Q: What does r²SCAN+rVV10 give for a top Ga atom (originally bonded to 6 F) carrying 2 Me2amd (the surface has 2 F fewer; Me2amd = N,N'-dimethylacetamidinate) on sixfold-coordinated site on GaF3(01-12) (A = 2.01 nm² per surface cell) (remark: a state may be metastable)?
A: The Ga Bader charge is 2.04 e, the net Bader charge of all ligands is -0.77 e, the outward atomic displacement of Ga is 0.27 angstrom, the shortest gallium–surface bond length is 1.87 angstrom and the remaining surface coordination of the Ga atom, ligands excluded is 4.

Task: estimate the r²SCAN+rVV10 result for a top Ga atom (originally bonded to 3 N and 2 Cl) carrying 2 I (the surface has 2 Cl fewer) on GaN(0001) with 0.75 ML Cl (relative to top-layer Ga) (A = 1.05 nm² per surface cell) (remark: a state may be metastable; the polar slab has an unscreened field).
Answer: Ga Bader charge 1.32 e, net Bader charge of all ligands -0.65 e, outward atomic displacement of Ga 2.89 angstrom, shortest gallium–surface bond length 2.26 angstrom and remaining surface coordination of the Ga atom, ligands excluded 2